## CaAc2Si2 (P4/mbm, #127)
r²SCAN results
Ca 3d partial density of states at the Fermi level per eV per Ca atom: 0.14
Ac 6d partial density of states at the Fermi level per eV per Ac atom: 0.41
Ac 5f partial density of states at the Fermi level per eV per Ac atom: 0.038
Si 3p partial density of states at the Fermi level per eV per Si atom: 0.068

## SrMgAuGe2 (I-4m2, #119)
r²SCAN results
Sr 4d partial density of states at the Fermi level per eV per Sr atom: 0.18
Au 5d partial density of states at the Fermi level per eV per Au atom: 0.086
Ge 4s partial density of states at the Fermi level per eV per Ge atom: 0.026
Ge 4p partial density of states at the Fermi level per eV per Ge atom: 0.33

## ZrPdZnAl (F-43m, #216)
r²SCAN results
Zr 4d partial density of states at the Fermi level per eV per Zr atom: 0.61
Pd 4d partial density of states at the Fermi level per eV per Pd atom: 0.19
Zn 3d partial density of states at the Fermi level per eV per Zn atom: 0.008
Al 3p partial density of states at the Fermi level per eV per Al atom: 0.22

## BaSn3Sb2 (C2/m, #12)
r2SCAN+rVV10 results
Ba 5d partial density of states at the Fermi level per eV per Ba atom: 0.25
Sn 5s partial density of states at the Fermi level per eV per Sn atom: 0.084
Sn 5p partial density of states at the Fermi level per eV per Sn atom: 0.34
Sb 5s partial density of states at the Fermi level per eV per Sb atom: 0.016
Sb 5p partial density of states at the Fermi level per eV per Sb atom: 0.32

## Ti4InAlN2 (P-6m2, #187)
r²SCAN results
Ti 3d partial density of states at the Fermi level per eV per Ti atom: 0.83
In 5s partial density of states at the Fermi level per eV per In atom: 0.008
In 5p partial density of states at the Fermi level per eV per In atom: 0.12
Al 3p partial density of states at the Fermi level per eV per Al atom: 0.15
N 2p partial density of states at the Fermi level per eV per N atom: 0.040

## YbSb2S4 (Pnma, #62)
r²SCAN results
Yb 5d partial density of states at the Fermi level per eV per Yb atom: 0.093
Yb 4f partial density of states at the Fermi level per eV per Yb atom: 3.77
Sb 5s partial density of states at the Fermi level per eV per Sb atom: 0.012
Sb 5p partial density of states at the Fermi level per eV per Sb atom: 0.23
S 3p partial density of states at the Fermi level per eV per S atom: 0.16

## IrPt3Ge4 (Pm, #6)
r²SCAN results
Ir 5d partial density of states at the Fermi level per eV per Ir atom: 0.39
Pt 5d partial density of states at the Fermi level per eV per Pt atom: 0.24
Ge 4s partial density of states at the Fermi level per eV per Ge atom: 0.064
Ge 4p partial density of states at the Fermi level per eV per Ge atom: 0.16

## Pt4GaAl3 (R3, #146)
r²SCAN results
Pt 5d partial density of states at the Fermi level per eV per Pt atom: 0.13
Ga 4s partial density of states at the Fermi level per eV per Ga atom: 0.027
Ga 4p partial density of states at the Fermi level per eV per Ga atom: 0.15
Al 3p partial density of states at the Fermi level per eV per Al atom: 0.15

## Sc3ZrAg2 (P4/mmm, #123)
r²SCAN results
Sc 3d partial density of states at the Fermi level per eV per Sc atom: 0.90
Zr 4d partial density of states at the Fermi level per eV per Zr atom: 1.20
Ag 4d partial density of states at the Fermi level per eV per Ag atom: 0.052

## Sr2AuGa7 (P4mm, #99)
r²SCAN results
Sr 4d partial density of states at the Fermi level per eV per Sr atom: 0.23
Au 5d partial density of states at the Fermi level per eV per Au atom: 0.086
Ga 4s partial density of states at the Fermi level per eV per Ga atom: 0.047
Ga 4p partial density of states at the Fermi level per eV per Ga atom: 0.26

## TbH3 (Fm-3m, #225)
r²SCAN results
Tb 5d partial density of states at the Fermi level per eV per Tb atom: 0.22
H 1s partial density of states at the Fermi level per eV per H atom: 0.007

## PdAg2 (C2/m, #12)
r²SCAN results
Pd 4d partial density of states at the Fermi level per eV per Pd atom: 0.34
Ag 4d partial density of states at the Fermi level per eV per Ag atom: 0.040

## VTe3 (P21/m)
r2SCAN+rVV10 results
V 3d partial density of states at the Fermi level per eV per V atom: 0.86
Te 5s partial density of states at the Fermi level per eV per Te atom: 0.009
Te 5p partial density of states at the Fermi level per eV per Te atom: 0.28

## Sr6Au5P (Immm, #71)
r²SCAN results
Sr 4d partial density of states at the Fermi level per eV per Sr atom: 0.57
Au 5d partial density of states at the Fermi level per eV per Au atom: 0.032
P 3p partial density of states at the Fermi level per eV per P atom: 0.18

## Lu3Ru2Cu (P4/mmm, #123)
r²SCAN results
Lu 5d partial density of states at the Fermi level per eV per Lu atom: 0.49
Lu 4f partial density of states at the Fermi level per eV per Lu atom: 0.005
Ru 4d partial density of states at the Fermi level per eV per Ru atom: 0.43
Cu 3d partial density of states at the Fermi level per eV per Cu atom: 0.11

## Zr2Ag3In3 (Pmmm, #47)
r²SCAN results
Zr 4d partial density of states at the Fermi level per eV per Zr atom: 1.47
Ag 4d partial density of states at the Fermi level per eV per Ag atom: 0.086
In 5s partial density of states at the Fermi level per eV per In atom: 0.022
In 5p partial density of states at the Fermi level per eV per In atom: 0.32

## V3SnN (Cmcm)
r²SCAN results
V 3d partial density of states at the Fermi level per eV per V atom: 0.71
Sn 5s partial density of states at the Fermi level per eV per Sn atom: 0.015
Sn 5p partial density of states at the Fermi level per eV per Sn atom: 0.10
N 2p partial density of states at the Fermi level per eV per N atom: 0.051

## HfCo4Cu (F-43m, #216)
r²SCAN results
Hf 5d partial density of states at the Fermi level per eV per Hf atom: 0.56
Co 3d partial density of states at the Fermi level per eV per Co atom: 1.19
Cu 3d partial density of states at the Fermi level per eV per Cu atom: 0.14

## CoNi2Rh (Ama2)
r²SCAN results
Co 3d partial density of states at the Fermi level per eV per Co atom: 0.78
Ni 3d partial density of states at the Fermi level per eV per Ni atom: 0.98
Rh 4d partial density of states at the Fermi level per eV per Rh atom: 0.65

## Ca5Mg6 (C2/m, #12)
r²SCAN results
Ca 3d partial density of states at the Fermi level per eV per Ca atom: 0.72

## Cr3Co3B4 (Amm2, #38)
r²SCAN results
Cr 3d partial density of states at the Fermi level per eV per Cr atom: 0.79
Co 3d partial density of states at the Fermi level per eV per Co atom: 0.83
B 2p partial density of states at the Fermi level per eV per B atom: 0.12

## Cs3Ce2ZrS6 (C2/m, #12)
r2SCAN+rVV10 results
Ce 5d partial density of states at the Fermi level per eV per Ce atom: 0.62
Ce 4f partial density of states at the Fermi level per eV per Ce atom: 0.49
Zr 4d partial density of states at the Fermi level per eV per Zr atom: 2.24
S 3p partial density of states at the Fermi level per eV per S atom: 0.081

## ZnRhSnS4 (Imma, #74)
r²SCAN results
Zn 3d partial density of states at the Fermi level per eV per Zn atom: 0.005
Rh 4d partial density of states at the Fermi level per eV per Rh atom: 0.69
Sn 5s partial density of states at the Fermi level per eV per Sn atom: 0.17
Sn 5p partial density of states at the Fermi level per eV per Sn atom: 0.041
S 3p partial density of states at the Fermi level per eV per S atom: 0.18

## BaCuSb3 (Cmcm)
r2SCAN+rVV10 results
Ba 5d partial density of states at the Fermi level per eV per Ba atom: 0.26
Cu 3d partial density of states at the Fermi level per eV per Cu atom: 0.13
Sb 5s partial density of states at the Fermi level per eV per Sb atom: 0.057
Sb 5p partial density of states at the Fermi level per eV per Sb atom: 0.47